gaseous GeF(dmamp), name: (1-dimethylamino-2-methyl-2-propoxo)fluorogermanium / PBE0-D3(BJ)//ωB97X-D3(BJ) (remark: not checked against measurements; the ion is at best metastable; a dipole-bound anion wouldn't show in this basis) / EA_ad (rearranged anion structure): -0.09 eV
Si-Ge bond breaking by F⁻(aq) in SiGe modeled as a SiH(GeH3)F-GeH3 cluster, microsolvated by 3 extra waters, 1 mol/L etchant, associative route, not the most favorable path found / r2SCAN-D4/SMD//B3LYP-D4 (remark: this method missed its lab check; rough, as a constrained structure stands in for a saddle; ωB97M-V's barriers for Ge and SiGe are far above those from measured etch rates) / Δ‡G at 25 °C (greatest increase from the reactants or any preceding local minimum): 41.9 kJ mol⁻¹
dehydrated a-SiO2 surface carrying free OH groups (1.4 per nm²) alongside strained, exposed Si atoms, C atom (bonded to 3 H and N; one of 6 alike) of intact adsorbed HfCp(NMe2)3, adsorbed at an areal density of 0.69/nm² / r2SCAN on r2SCAN+rVV10 geometries (remark: one small patch, and a learned potential made the glass; the surface is metastable, as it has a lower form; partly dissociated, with a bond stretched by over 18%) / ground-state QTAIM charge of C: 0.36 e / final-state partial charge on C from Bader analysis, including the charge of the core hole: -0.78 e / adsorbate Bader electron gain in the core-hole state (overstates charge transfer): 0.10 / spread of initial-state C 1s binding-energy shifts over like sites (maximum minus minimum): 0.61 eV
free-standing (111) slab of polar orthorhombic (Pca21) HfO2 with 5 cation layers, polar c axis, 45 Å² surface cell with 4 H2O adsorbed per face and 1 H⁺ moved from the P+ face to the P− face / r2SCAN+rVV10 (remark: not checked against measurements) / σ_surf along the 7.11 Å cell vector (tension-positive convention): 0.75 N/m / surface stress component perpendicular to the 7.11 Å axis (positive in tension): 0.78 N/m / magnitude of the surface shear stress along the 7.11 Å cell edge: 0.01 N/m
indium zinc oxide (amorphous, 1 In per 5 Zn), O atom (bonded to 1 In and 3 Zn; 3.25 Å from the defect) at an O vacancy (charge +2; the missing O was bonded to 3 In and 2 Zn; nearest metals In at 2.5 Å, In at 2.5 Å, Zn at 2.5 Å, In at 2.6 Å and Zn at 2.7 Å) / LAK on r2SCAN geometries (remark: such values missed their lab check; a learned potential made the glass; the sign means little, as η is near 1) / nuclear quadrupole coupling constant C_Q of ¹⁷O: 2.30 MHz
otherwise clean Ge(001)-2×1 with an in-plane strain of −3.0%, reaction H* + H* → H2(g) (recombinative desorption) at the two atoms of one dimer (Ge-H and Ge-H), 2.41 nm² supercell / rev-vdW-DF2//r2SCAN+rVV10 (remark: not checked against measurements; other bonds change too; the surface rearranged as it relaxed) / energy change of reaction, final state = separated products: 0.78 eV / E_rxn, adsorbed final state, no desorption: 0.71 eV / ΔE_des of the gaseous product: 0.07 eV
β-Si3N4, C_N, 3-coordinate N site, mean N–Si bond length 1.73 Å, spin-only moments 0 μB (charge +1) and 1 μB (charge 0) / HISS (remark: this method missed its lab check) / E(0/+1) - E_VBM: 1.41 eV / E_CBM - E(0/+1): 5.22 eV
wurtzite AlN with 4.17% Ca and 4.17% Si on the cation sublattice, zero external stress, random alloy modelled by one Al44Ca2Si2N48 SQS / DFT-LDA / static k value perpendicular to the c-axis at fixed strain: 8.32 / static relative permittivity ε_r along c at constant strain: 9.86
Al/Sc-terminated Al3Sc(111) with adsorbed Al(CH3)3I / RPBE//rev-vdW-DF2 (remark: the same calculation in rev-vdW-DF2 missed its lab check; an adsorbate has partly split) / E_f (vs. Al(s), CH4(g), HI(g), H2(g)): 0.65 eV
the reaction H2* + O* → OH* + H* on Ru/Si-terminated CsCl-type RuSi(110) / rev-vdW-DF2 (remark: this method missed its lab check) / reaction barrier referenced to the separately adsorbed reactants: 0.77 eV
beta-SiC, Cl_i, charge state +1, free-carrier scattering neglected, defect concentration 1 × 10²⁰ cm⁻³ / r2SCAN + T-matrix and Boltzmann transport (remark: this method missed its lab check on dopants that give free carriers; the defect's scattering is probably a little low) / mean defect scattering rate of 2 THz phonons: 0.23 ns⁻¹ / mean defect scattering rate of 3 THz phonons: 1.8 ns⁻¹ / mean defect scattering rate of 4 THz phonons: 28 ns⁻¹ / mean defect scattering rate of 6 THz phonons: 74 ns⁻¹ / mean defect scattering rate of 8 THz phonons: 140 ns⁻¹ / mean defect scattering rate of 12 THz phonons: 77 ns⁻¹
gaseous tBuBr⁻, doublet, in loosely held pieces, anion of: tert-butyl bromide / ωB97X-D3(BJ) / shortest C–H interatomic distance: 1.104 Å / shortest C-C distance: 1.498 Å / shortest C–Br interatomic distance: 3.892 Å